Calculated properties

Within r2SCAN+D3(BJ), ordered PtS0.6Se1.2Te0.2 [P3m1, #156] is found to have a mean atomic volume of 20.4 A^3/atom.
Ag1 In1 S1 Te1 [I212121, #24] (uniaxial strain ∥ [100]: -2%) was studied in GGA-PBEsol, where its E_strain equals 0.781 meV per atom and its uniaxial stress (+ tensile, − compressive) equals -0.422 GPa.